Calculated properties

Q: What does a learned potential, which relaxed it where DFT didn't give for Pd3Y2Ge (space group P63/mmc)?
A: The MLIP-relaxed volume is 18.15 Å3/atom, the MLIP formation energy of the MLIP-relaxed structure is -0.923 eV/atom and the MLIP E_hull (MLIP-relaxed structure) is 97 meV/atom.

Task: estimate the r²SCAN+rVV10 result for Ca3CN2Te2 (space group C2/m).
Answer: density 3.79 g/cc, formation energy ΔE_cp relative to the most competing phases 33 meV/atom and cohesive energy (E_coh) 5.07 eV/atom

Q: What does r²SCAN+rVV10 give for Cs2PbSeBr6 (space group I4/m)?
A: The ΔE_f is -1.14 eV/atom.

Q: What does Slack's formula on r²SCAN's elastic constants give for LaPbTlSe6 (space group I4cm)?
A: The lattice thermal conductivity at room temperature from the Slack model is 0.9 W/(m·K).

Q: What does r²SCAN+rVV10 give for Al4Tl2Te9 (space group C2/m)?
A: The magnetization M is 0.00 μB per atom.

Q: What does r²SCAN give for ZnCa2Ge (space group P21/m)?
A: The V/N is 25.0 Å3/atom.

Task: estimate the r²SCAN result for Mo3Cr3K2Se6 (space group P-6).
Answer: density 5.30 g/cc, formation energy ΔE_cp relative to the most competing phases 120 meV/atom and cohesive energy (E_coh) 3.89 eV/atom

Task: estimate the r²SCAN+U result for Ti2Fe5O10 (space group P1).
Answer: density 4.93 g/cc and formation energy ΔE_cp relative to the most competing phases 46 meV/atom